[rev-vdW-DF2] splitting of Ir(CH2CHCH2)(CH2CCH2)* into co-products Ir(CH2CHCH2)* and CH2CCH2* on the (111) face of iridium (remark: this method missed its lab check): energy barrier for the surface reaction from the adsorbed initial state = 0.35 eV
[r2SCAN+rVV10//rev-vdW-DF2] the reaction CH2CH2I* → CH2CHI* + H* on Ni(111) (remark: the same calculation in rev-vdW-DF2 missed its lab check; the path may rise further; only an estimate, as no saddle converged; a reactant or product has no intact minimum; further bonds break past the saddle): energy barrier for the surface reaction from the adsorbed initial state = 0.04 eV
[rev-vdW-DF2] SiI2CH3* → CH3* + SiI2* step on the Si-terminated PtSi(011) surface, indexed with b < a < c (remark: this method missed its lab check): energy barrier for the surface reaction from the adsorbed initial state = 1.27 eV
[RPBE//rev-vdW-DF2] splitting of SiF(CH3)3* into co-products SiF(CH3)2* and CH3* on the (0001) face of ruthenium (remark: the reactant is unbound in this method, so this means little): energy barrier for the surface reaction from the adsorbed initial state = 1.65 eV
[RPBE//rev-vdW-DF2] the reaction SiHF3* → SiF3* + H* on Si-terminated tetragonal MoSi2(112): energy barrier for the surface reaction from the adsorbed initial state = 0.82 eV, apparent activation energy relative to the gas-phase reactant = 0.91 eV
[RPBE//rev-vdW-DF2] bond-breaking step that turns adsorbed Al(CH3)2Cl into adsorbed Al(CH3)2 plus chlorine adatom on Al/Ir-terminated IrAl(110): energy barrier for the surface reaction from the adsorbed initial state = 0.47 eV, apparent activation energy relative to the gas-phase reactant = -0.40 eV
[rev-vdW-DF2] the reaction SiFI* → SiI* + F* on Si-terminated ZrSi2(021) (axes c < a < b) (remark: this method missed its lab check): energy barrier for the surface reaction from the adsorbed initial state = 0.56 eV
[r2SCAN+rVV10//rev-vdW-DF2] the reaction H2* → 2 H* on Mo/N-terminated β-Mo2N(001) (remark: the same calculation in rev-vdW-DF2 missed its lab check): energy barrier for the surface reaction from the adsorbed initial state = 0.15 eV, apparent activation energy relative to the gas-phase reactant = -0.54 eV
[optB88-vdW//rev-vdW-DF2] bond scission of adsorbed BHBr2 that gives BBr2* and H* on molybdenum (321) (remark: the same calculation in rev-vdW-DF2 missed its lab check): energy barrier for the surface reaction from the adsorbed initial state = 0.58 eV, apparent activation energy relative to the gas-phase reactant = -2.18 eV
[RPBE//rev-vdW-DF2] the reaction chain-C6* → CCCC* + C2* on Si-terminated tetragonal WSi2(112), chain-C6: a chain of bare carbon atoms: energy barrier for the surface reaction from the adsorbed initial state = 2.25 eV
[r2SCAN+rVV10//rev-vdW-DF2] bond scission of adsorbed CH2C(OH)CHCO that gives CH2C(O)CHCO* and H* on rhodium (111) (remark: the same calculation in rev-vdW-DF2 missed its lab check; the slab's lower magnetic state isn't used): energy barrier for the surface reaction from the adsorbed initial state = 0.62 eV, apparent activation energy relative to the gas-phase reactant = -2.96 eV
[optB88-vdW//rev-vdW-DF2] elementary step CH3NCCH2* + * → CH2CNCH2* + H* on CoSi2(111) with Si termination (remark: the same calculation in rev-vdW-DF2 missed its lab check): energy barrier for the surface reaction from the adsorbed initial state = 1.48 eV, apparent activation energy relative to the gas-phase reactant = -0.81 eV
[rev-vdW-DF2] bond-breaking step that turns adsorbed CH3C(CH2)CH2 into adsorbed CH3C(CH)CH2 plus hydrogen adatom on Al/Rh-terminated RhAl(110) (remark: this method missed its lab check): energy barrier for the surface reaction from the adsorbed initial state = 0.85 eV
[r2SCAN+rVV10//rev-vdW-DF2] the reaction SiFI3* → SiI3* + F* on Si-terminated C49-TiSi2(021) (axes a < c < b) (remark: the same calculation in rev-vdW-DF2 missed its lab check; the path may rise further; only an estimate, as no saddle converged): energy barrier for the surface reaction from the adsorbed initial state = 0.14 eV, apparent activation energy relative to the gas-phase reactant = -0.44 eV
[rev-vdW-DF2] the reaction SiCl2I* → SiClI* + Cl* on Si-terminated NbSi2(10-12) (remark: this method missed its lab check): energy barrier for the surface reaction from the adsorbed initial state = 0.32 eV
[r2SCAN+rVV10//rev-vdW-DF2] bond-breaking step that turns adsorbed SiCl3F into adsorbed SiCl3 plus fluorine adatom on Ni/Si-terminated NiSi(111) (remark: the same calculation in rev-vdW-DF2 missed its lab check; the path may rise further; only an estimate, as no saddle converged): energy barrier for the surface reaction from the adsorbed initial state = 1.11 eV, apparent activation energy relative to the gas-phase reactant = 0.69 eV
[r2SCAN+rVV10//rev-vdW-DF2] reaction Mo(CH3NCH2)(N(CH3)2)3* → Mo(N(CH3)2)3* + CH3NCH2* on Si-terminated Mo3Si(110) (remark: the same calculation in rev-vdW-DF2 missed its lab check): energy barrier for the surface reaction from the adsorbed initial state = 0.32 eV
[optB88-vdW//rev-vdW-DF2] elementary step MoOBr2* + * → MoBr2* + O* on Mo5Si3(110) with Si termination (remark: the same calculation in rev-vdW-DF2 missed its lab check; the saddle has no imaginary mode on a rigid slab; the barrier may be too low, as DFT didn't follow the whole path): energy barrier for the surface reaction from the adsorbed initial state = 0.13 eV
[optB88-vdW//rev-vdW-DF2] reaction Ti(N(CH3)2)* → Ti* + N(CH3)2* on Si-terminated TiSi(210) (axes b < c < a) (remark: the same calculation in rev-vdW-DF2 missed its lab check): energy barrier for the surface reaction from the adsorbed initial state = 1.11 eV
[RPBE//rev-vdW-DF2] HfSi(210) surface reaction SiCl2I* → SiClI* + Cl* (Si-terminated slab, cell edges b < c < a): energy barrier for the surface reaction from the adsorbed initial state = 0.09 eV
[r2SCAN+rVV10//rev-vdW-DF2] the reaction Ti(CH3CH(CH3)O)2(NH3)* → Ti(CH3CH(CH3)O)2(NH2)* + H* on N/Ti-terminated TiN(100) (remark: the same calculation in rev-vdW-DF2 missed its lab check; the barrier may be too low, as DFT didn't follow the whole path): energy barrier for the surface reaction from the adsorbed initial state = 0.42 eV
[r2SCAN+rVV10//rev-vdW-DF2] the reaction cyclo[C(CH2CH3)(O)CHCHCHCH]* → (EtCp)* + O* on Co(0001) (remark: the same calculation in rev-vdW-DF2 missed its lab check): energy barrier for the surface reaction from the adsorbed initial state = 0.81 eV
[r2SCAN+rVV10//rev-vdW-DF2] reaction N(CH3)2* → CH3NCH2* + H* on Ru/Si-terminated CsCl-type RuSi(110) (remark: the same calculation in rev-vdW-DF2 missed its lab check): energy barrier for the surface reaction from the adsorbed initial state = 0.69 eV
[rev-vdW-DF2] the reaction SiF2N(CH3)2* → N(CH3)2* + SiF2* on Si-terminated NiSi2(111) (remark: this method missed its lab check): energy barrier for the surface reaction from the adsorbed initial state = 0.60 eV